DFT results

As measured, Ag0.5Au0.5 (alloy, Fm-3m) has a formation enthalpy of -0.95 kcal/mol, or -0.0412 eV/atom (solid solution). Within PBE, AuAg (P-6m2, No. 187) is found to have a formation energy of -0.05 eV per atom.
Within PBE, the (0001) surface of hexagonal-diamond Ge (P63/mmc) (6.7 Å film, hydrogen-capped) is found to have a distance between the film's outermost nuclei other than H of 4.081 Å and a shortest distance between two atoms other than H of 2.476 Å.
Within PBE+D3(BJ), the Cd2PI (11-20) surface (P3m1, No. 156) (8.7 Å thick layer) is found to have a theoretical smallest direct gap of 1.355 eV.
ordered Ge1.5Si1.5N4 (Pm, No. 6) was studied in HSE06@PBE, where its theoretical widest gap near the Fermi level equals 4.679 eV and its theoretical gap between filled and empty levels equals 4.679 eV.